Computed values

At the DFT-r2SCAN level, Ca3EuN2I2 [No. 156] shows a Eu spin moment magnitude (with SOC) of 6.64 Bohr magnetons and a total spin moment (SOC included) of 6.98 μB per formula unit.
At the r²SCAN shifted to the HSE06 gap level, KBS3 [No. 14] shows a long-wavelength index of refraction of 2.02, an optical dielectric constant of 4.10, a n(589 nm) of 2.09, an optical anisotropy Δn in the long-wavelength limit of 0.267, a 589 nm birefringence of 0.309 and a νd of 22.